Computed values

With r²SCAN+rVV10, we obtain for a-B37H32C31 (2.208 g/cc) (remark: a learned potential made the glass; the glass is under strong stress; this method failed its lab check; its conductivities tend to be low) a 600 K thermal conductivity by the Allen-Feldman (AF) method of 1.91 W m⁻¹ K⁻¹. With r²SCAN+rVV10, we obtain for amorphous 80.9HfO2–6.4Al2O3–12.8ZrO2 (mol%) (remark: a learned potential made the glass; this method failed its lab check; its conductivities tend to be low) a 600 K thermal conductivity by the Allen-Feldman (AF) method of 1.05 W m⁻¹ K⁻¹. With r²SCAN+rVV10, we obtain for amorphous Si50Bi39Hf11 oxide (remark: a learned potential made the glass; this method failed its lab check; its conductivities tend to be low) a 100 K thermal conductivity by the Allen-Feldman (AF) method of 0.289 W m⁻¹ K⁻¹, a 150 K thermal conductivity by the Allen-Feldman (AF) method of 0.375 W m⁻¹ K⁻¹, a 200 K thermal conductivity by the Allen-Feldman (AF) method of 0.435 W m⁻¹ K⁻¹, a 250 K thermal conductivity by the Allen-Feldman (AF) method of 0.479 W m⁻¹ K⁻¹, a 400 K thermal conductivity by the Allen-Feldman (AF) method of 0.555 W m⁻¹ K⁻¹ and a 500 K thermal conductivity by the Allen-Feldman (AF) method of 0.582 W m⁻¹ K⁻¹. Calculations on a-C71Si29 (2.052 g/cc) with r²SCAN+rVV10 (remark: a learned potential made the glass; this method failed its lab check; its conductivities tend to be low) yield a 600 K thermal conductivity by the Allen-Feldman (AF) method of 1.15 W m⁻¹ K⁻¹. Calculations on amorphous Hf50Ti33W17 oxide with r²SCAN+rVV10 (remark: a learned potential made the glass; this method failed its lab check; its conductivities tend to be low) yield a 100 K thermal conductivity by the Allen-Feldman (AF) method of 0.351 W m⁻¹ K⁻¹, a 150 K thermal conductivity by the Allen-Feldman (AF) method of 0.489 W m⁻¹ K⁻¹, a 200 K thermal conductivity by the Allen-Feldman (AF) method of 0.596 W m⁻¹ K⁻¹, a 250 K thermal conductivity by the Allen-Feldman (AF) method of 0.676 W m⁻¹ K⁻¹, a 400 K thermal conductivity by the Allen-Feldman (AF) method of 0.814 W m⁻¹ K⁻¹ and a 500 K thermal conductivity by the Allen-Feldman (AF) method of 0.859 W m⁻¹ K⁻¹. With r²SCAN+rVV10, we obtain for a-C70Si30 (2.770 g/cc) (remark: a learned potential made the glass; this method failed its lab check; its conductivities tend to be low) a 600 K thermal conductivity by the Allen-Feldman (AF) method of 1.47 W m⁻¹ K⁻¹. Calculations on amorphous Si68Ca26Mg6 oxide with r²SCAN+rVV10 (remark: a learned potential made the glass; this method failed its lab check; its conductivities tend to be low) yield a 600 K thermal conductivity by the Allen-Feldman (AF) method of 1.02 W m⁻¹ K⁻¹. With r²SCAN+rVV10, we obtain for a-Si0.72Y0.21Al0.07O0.744N0.744 (remark: a learned potential made the glass; this method failed its lab check; its conductivities tend to be low) a 600 K thermal conductivity by the Allen-Feldman (AF) method of 1.21 W m⁻¹ K⁻¹. Calculations on amorphous Ta54Si10Te36 oxide with r²SCAN+rVV10 (remark: a learned potential made the glass; this method failed its lab check; its conductivities tend to be low) yield a 600 K thermal conductivity by the Allen-Feldman (AF) method of 0.683 W m⁻¹ K⁻¹. With r²SCAN+rVV10, we obtain for a-Ge25Sb25Se50 (remark: a learned potential made the glass; this method failed its lab check; its conductivities tend to be low) a 600 K thermal conductivity by the Allen-Feldman (AF) method of 0.170 W m⁻¹ K⁻¹. Calculations on amorphous 81.8Y2O3–18.2HfO2 (mol%) with r²SCAN+rVV10 (remark: a learned potential made the glass; this method failed its lab check; its conductivities tend to be low) yield a 100 K thermal conductivity by the Allen-Feldman (AF) method of 0.496 W m⁻¹ K⁻¹, a 150 K thermal conductivity by the Allen-Feldman (AF) method of 0.672 W m⁻¹ K⁻¹, a 200 K thermal conductivity by the Allen-Feldman (AF) method of 0.786 W m⁻¹ K⁻¹, a 250 K thermal conductivity by the Allen-Feldman (AF) method of 0.860 W m⁻¹ K⁻¹, a 400 K thermal conductivity by the Allen-Feldman (AF) method of 0.967 W m⁻¹ K⁻¹ and a 500 K thermal conductivity by the Allen-Feldman (AF) method of 0.997 W m⁻¹ K⁻¹. With r²SCAN+rVV10, we obtain for a-Si0.58Al0.42O0.632N0.772 (remark: a learned potential made the glass; this method failed its lab check; its conductivities tend to be low) a 100 K thermal conductivity by the Allen-Feldman (AF) method of 0.498 W m⁻¹ K⁻¹, a 150 K thermal conductivity by the Allen-Feldman (AF) method of 0.790 W m⁻¹ K⁻¹, a 200 K thermal conductivity by the Allen-Feldman (AF) method of 1.01 W m⁻¹ K⁻¹, a 250 K thermal conductivity by the Allen-Feldman (AF) method of 1.18 W m⁻¹ K⁻¹, a 400 K thermal conductivity by the Allen-Feldman (AF) method of 1.46 W m⁻¹ K⁻¹ and a 500 K thermal conductivity by the Allen-Feldman (AF) method of 1.56 W m⁻¹ K⁻¹.